| crystal | symmetry | case | method | remark | result | experimental value |
|---|---|---|---|---|---|---|
| MgV4O10 | P-1 | neutral V vacancy (4-fold site), 30-atom cell | HSE06 hybrid DFT | - | mean outward displacement of first-shell atoms from the defect site 0.501 Å; largest atomic shift in the host crystal 0.940 Å | - |
| Sr₂CaP₂O₈ | #166 | As dopant on a P site (AsP), 1 in 8 | r2SCAN meta-GGA | doubtful | ΔE_sub 4.29 eV | - |
| pentavanadium octasulfide (V₅S₈) | #12 | In dopant on a vanadium site (In_V) (site 3 of 3), 1 in 10 | HSE06 hybrid DFT | doubtful: it includes the strain energy of another functional's geometry | ΔE_sub 0.49 eV | - |
| Ca₂PdAu | #11 | (010) facet, 4.5 Å film | MS0 | doubtful: it includes the strain energy of another functional's geometry | surface energy σ 0.88 J/m² | - |
| Zn₂GeTe₄ | #121 | - | r²SCAN+SOC | doubtful: it includes the strain energy of another functional's geometry | formation energy from the elements -0.32 eV/atom | - |
| La4Pd4ZnSn3 | Pm | - | PET-MAD-S 1.6 (machine-learned potential) | - | bulk modulus B_0 63 GPa | - |
| BaIrPdO₆ | #149 | - | MACE-MPA-0 (machine-learned potential) | - | formation energy from the elements -1.28 eV/atom | - |
| Na₂ZnPH | #11 | (100) facet, 12.0 Å film | r2SCAN meta-GGA | - | electron affinity 0.85 eV | - |
| HfVSn2O8 | Immm | - | HSE06 hybrid DFT | - | bulk modulus B_0 226 GPa | - |
| Ag₂Zn₂TeO₆ | #12 | (010) facet, 9.2 Å film | HSE06 hybrid DFT | - | average distance from each atom to its closest neighbor 1.998 Å; film thickness measured between the outermost atomic centers 7.525 Å; minimum distance between any two atoms 1.905 Å | - |
| Al₄PAsSb₂ | #8 | - | MACE-MPA-0 (machine-learned potential) | - | G_H 30.49 GPa; E_VRH 79.22 GPa; Voigt-Reuss-Hill Poisson ratio ν_VRH 0.299; theoretical Vickers hardness (H_v, empirical model) 4.604 GPa; longitudinal wave velocity of the polycrystalline aggregate 5.342 km/s; polycrystalline transverse sound velocity 2.860 km/s | - |
| BiTeS | #12 | - | GGA-PBEsol | doubtful: the k-mesh, or the interpolation on it, may be too coarse | formation energy from the elements -0.24 eV/atom | - |
| Ti6ZnBi | Pm-3 | neutral Zn-on-Bi antisite, 32-atom cell, from the pure elements | optPBE-vdW | doubtful: it includes the strain energy of another functional's geometry | formation energy -0.43 eV | - |
| Sr₂CaPd₃Sb₄ | #21 | - | GGA-PBEsol | - | density of electronic states g(E) within roughly 0.4 eV on either side of the Fermi level 0.420 states/eV per atom | - |
| B8 baria | - | (11-20) facet, 7.5 Å film | GGA-PBEsol | - | electron affinity 0.75 eV | BaO (Fm-3m): electron affinity 1 eV (single crystal, approximate value, optical) |
| Ta2RuCo2Ni3 | Amm2 | - | GGA-PBEsol | - | bulk modulus B_0 257 GPa | - |
| EuRhAl4Si2 | P4/mmm | Ru substituting for Rh, 1 in 4 | GGA-PBEsol | - | ΔE_sub 0.83 eV | - |
| La₄Y₄Sc | #139 | (001) facet, 7.6 Å film | MACE-MPA-0 (machine-learned potential) | - | surface energy σ 0.78 J/m² | - |
| AgIn2Te3I | Cm | Cl substituting for Te (next to 3 In), 16.7% Cl | HSE06 hybrid DFT | - | theoretical largest E_g near the Fermi energy 0.326 eV; theoretical electronic gap between occupied and empty levels 0.000 eV | - |
| RbInPo | #63 | (001) facet, 13.8 Å film | TM | doubtful: it includes the strain energy of another functional's geometry | surface energy σ 0.35 J/m² | - |
| CdPSe₂S | - | two-dimensional crystal | WC | - | E_vac − E_VBM 5.75 eV | - |
| BeHg₃Te₄ | #215 | neutral missing Hg atom (VHg), 32-atom cell, from the pure elements | HSE06 hybrid DFT | doubtful: it includes the strain energy of another functional's geometry | formation energy 2.23 eV | - |
| B2CS | I-42d | (110) surface, 10.2 Å film | MVS | - | electron affinity 4.31 eV | - |
| Ta2WVS8 | P3m1 | neutral V-on-Ta antisite (site 1 of 2), 36-atom cell | r²SCAN+D3(BJ) | - | maximum atom-resolved spin moment 1.466 μB | - |